Within r²SCAN+rVV10, AgZnGaSe<sub>3</sub> [Cm] is found to have an elastic constant C<sub>46</sub> of -7.5 GPa.
Within r2SCAN, L12 VPt<sub>3</sub> is found to have an elastic constant C<sub>11</sub> of 368 GPa, an elastic constant C<sub>12</sub> of 193 GPa and an elastic constant C<sub>44</sub> of 141 GPa.